Computed values

At the optB88-vdW//r2SCAN+rVV10 level, the reaction O-H* + Ta(NMe2)5 → O-Ta(NMe2)4* + HNMe2 (Ta(NMe2)5 = pentakis(dimethylamido)tantalum) at a full inhibitor layer of (dimethylamino)trimethylsilane (bound by SiMe3(NMe2) + H* → SiC3H9* + C2H7N; 2.8 per nm²), less one molecule per cell, on amorphous SiO2 with 4.1 OH/nm² (1.45 nm² periodic slab model) (remark: not checked against measurements; one patch of a glass that a learned potential made; the slab has a lower form) shows an ETS relative to the separated reactants of -0.44 eV, a reaction barrier from the adsorbed state of 0.56 eV, a ΔETS, inhibited minus uninhibited surface, each at its best site of 1.02 eV, a ΔE_rxn (separated reactants → adsorbed products) of -1.06 eV and an overall reaction energy, separated reactants to separated products of -0.66 eV.
According to transition-state theory on optB88-vdW//r2SCAN+rVV10, the reaction C4H12NOSi* + H2O → C4H13NOSi + OH* at a full inhibitor layer of bis(dimethylamino)dimethylsilane (bound by SiMe2(NMe2)2 + H* → SiC4H12N* + C2H7N; 2.0 per nm²) on amorphous TiO2 with 4.1 OH/nm² (in-plane cell area 1.46 nm², pressure of the gas 10 Pa) (remark: r2SCAN+rVV10 missed its lab check on layers' densities and losses; a higher saddle may lie on the way; one patch of a glass that a learned potential made) has an Arrhenius activation energy of the reaction from the adsorbed state at 250 °C of 1.02 eV, a base-10 logarithm of the unimolecular rate constant from the adsorbed state in s⁻¹ at 250 °C of 2.4, a log10 kr (reverse reaction, kr in s⁻¹) at 250 °C of 4.8 and a log10 of the probability of reaction per gas-surface collision at 250 °C of -9.0.
According to HSE06 at r2SCAN's lattice, Hf on Si's site next to Mg on Si's site in β-Si3N4 (space group P63/m) (charge 0, C1 symmetry, local vibrational mode: the 3rd highest of 4, mostly of atoms other than the defect's Mg, in a phonon gap) (remark: its lab check passed, but had no case like this) has a harm. freq. of 789 cm^-1.
According to HISS, an As dangling bond backed by one As atom, one Ga atom and one In atom near the Al2O3 interface with the As-terminated (001) face of In0.5Ga0.5As (1.3 Å into the In0.5Ga0.5As from interface 1, the upper As-terminated (001) face of In0.5Ga0.5As against Al2O3, total charge 0, reaction: As-H + H′2 → As-H′ + HH′) (remark: one path at one site in one model; not checked against measurements) has an initial-state energy EIS referenced to the isolated neutral passivated dangling bond and H2(g) of 0.12 eV, an energy of the transition state with respect to a lone neutral passivated site and a free H2 molecule of 2.65 eV and an energy of the final state with respect to the neutral passivated site alone and a free H2 molecule of 0.68 eV.
According to B3LYP-D4/C-PCM, nucleophilic attack by F⁻(aq) on the SiON model cluster Si(OSiH3)2(OH)-NHSiH3 with rupture of the Si–N bond (with 3 extra explicit water molecules and 1 M etchant, via an associative route) (remark: this method missed its lab check; ωB97M-V's Si-N barriers are far below those from measured etch rates) has a free energy rise between the two structures that determine the ωB97M-V barrier (25 °C) of 80.9 kJ mol⁻¹.
According to r2SCAN, Au_Ga in InGaZnO4 (space group P2/m) (ordered cations, spin moment of 0 μB in the 0 charge state and 1 μB in the -1 charge state) (remark: such energies were too low in their lab check) has a vertical photoionization energy for electron emission from charge state -1 of 1.06 eV and a vertical optical emission energy, defect to valence band, charge -1 before capture of 0.73 eV.
At the ωB97M-V//ωB97X-D3(BJ) level, the InBr⁺ + I + 2e⁻ channel in electron ionization of gaseous InBrI (remark: not checked against measurements) shows a thermochemical threshold at 0 K of 10.04 eV.
According to HSE06//r2SCAN+rVV10, initially bare GaN(10-10), after adsorbing 3.0 HF per nm² (0.99 nm² cell) has a valence band maximum of the slab's upper half relative to vacuum of -7.60 eV and an E_LUMO − E_vac for the upper half of the slab of -3.81 eV.
At the r2SCAN+rVV10 level, the reaction Si-O + H2O → Si-OH + H-O of one molecule with one Si-O bond in amorphous Y2Si2O7 (at one 1.62 Å bond picked for a low transition state, with the attacked Si bonded to 4 O, and the leaving O to 1 Si and 2 Y at angles of 94° and 126° to the bond, at the transition state) (remark: a learned potential made the glass; other bonds change too; the attacked bond doesn't fully break) shows an imaginary frequency ν‡ with the rest of the glass network frozen of 87 cm^-1, a Si–O distance (attacked atom to leaving atom) of 1.71 Å, a distance between the attacked Si and the O of the molecule of 2.16 Å, a distance between the O of the molecule and the transferred H of 1.73 Å and an O(leaving)–H(transferred) distance of 1.00 Å.
At the a collision-limit estimate on r2SCAN-D4//PBE0-D3(BJ) level, the gas-phase reaction CoCp(CO)(PEt3) → CoCp(CO) + PEt3 (remark: not checked against measurements) shows a log10 of the upper limit to the high-pressure-limit rate constant (s⁻¹) at 200 °C of 0.3, a log10 of the upper limit to the high-pressure-limit rate constant (s⁻¹) at 300 °C of 3.9 and a log10 of the upper limit to the high-pressure-limit rate constant (s⁻¹) at 400 °C of 6.4.
At the r2SCAN level, the Al_Si–F_i complex in 4H-SiC (4H polytype, charge 0, Cs symmetry, local vibrational mode: the 2nd highest of 4, mostly of atoms other than the defect's F and Al, in a phonon gap) (remark: its lab check passed, but had no case like this) shows a harmonic wavenumber shift on replacing ¹²C with ¹³C at a neighboring site 2.36 Å from the defect Al atom of -14.6 cm^-1.
According to DD-r2SCAN, the Ga_Si–C_i complex in Si (most stable geometry for each charge state) has a defect relaxation volume for q = 0 of 10.9 Å^3, a (dE_f/dε_∥)_min over orientations, (001) biaxial strain, tension positive, q = 0 of -162 meV/%, a maximum dE_f/dε over defect orientations for biaxial tensile strain in the (001) plane, charge state 0 of 68 meV/%, a strain derivative of the defect formation energy for uniaxial stress along [110] (tensile strain positive), charge state 0, minimum over defect orientations of -76 meV/% and a rate of change of the formation energy with uniaxial-stress tensile strain along [110], q = 0, highest value over orientations of 100 meV/%.
According to r2SCAN+rVV10//rev-vdW-DF2, CH3C(a) → CH2C(a) + H(a) on TiN(100)-N/Ti (remark: the same calculation in rev-vdW-DF2 missed its lab check; the saddle has no imaginary mode on a rigid slab) has an ETS − EIS, with the adsorbed reactant as initial state of 0.96 eV.
According to r2SCAN with a full core hole, an O atom (neighbours In at 1.99 Å (which has 5 O), In at 2.06 Å (6 O), In at 2.11 Å (6 O)) in In2O3 in the amorphous phase (defect-free quenched configuration #3, spectral broadening 1 eV, measured ZnO peak used as the energy calibration standard) (remark: such values missed their lab check; a learned potential made the glass) has an oxygen K-edge photoabsorption onset (defined by σ reaching 0.25 Mb) of 531.60 eV, a center of gravity of the O K-edge absorption from 528 to 548 eV of 538.54 eV, an oxygen K-edge absorption peak energy (1st of 3 peaks) of 533.2 eV, an energy position of oxygen K-edge XANES peak 2 of 3 of 538.0 eV and a position of the 3rd of 3 oxygen K-edge X-ray absorption peaks of 545.7 eV.
According to optB88-vdW//rev-vdW-DF2, CH3F adsorbed on Si-terminated IrSi(011) (axes b < a < c) (remark: the same calculation in rev-vdW-DF2 missed its lab check on binding energies) has a harmonic Gibbs free energy of adsorption at 10 Pa and 200 °C of 0.68 eV, a harmonic Gibbs free energy of adsorption at 10 Pa and 300 °C of 0.89 eV and a harmonic Gibbs free energy of adsorption at 10 Pa and 400 °C of 1.08 eV.
According to r2SCAN-D4//ωB97X-D3(BJ), gaseous c-C5H10 (name: cyclopentane) (remark: this method's mean absolute error is over its lab check's limit) has a vertical ionization energy of 10.54 eV.